DFT results

| Compound | Space group | Theory | Result |
|---|---|---|---|
| TiV$_{2}$W | P4/mmm | r2SCAN | mean Bader charge (Ti) 0.94 e; mean Bader charge (V) 0.26 e; mean Bader charge (W) -1.47 e |
| Mg(HSO$_{4}$)$_{2}$·H$_{2}$O | P2$_{1}$/c | r2SCAN+rVV10 shifted to the HSE06 gap | onset of direct absorption at 1 per μm 9.22 eV; theoretical onset above band gap 1.15 eV; onset of direct absorption at 10 per μm 9.92 eV; direct absorption at 589 nm 0.00 per μm; efficiency of an ideal solar cell 0.5 μm thick by direct absorption 0.0 % |